DFT results

Calculations on BiAlTe$_{3}$ in P2$_{1}$/m, monoclinic with r2SCAN+rVV10 yield a conduction-band effective mass of 0.25 mₑ.